When Pd on the Ti site in anatase titania (substitution level 1/10) is calculated with DFT-PBEsol, the substitution energy is 9.07 eV.

When La3InSn3 [P-1] is calculated with DFT-PBEsol, the density of states N(E) averaged over approximately EF ± 0.4 eV is 0.714 states/eV per atom.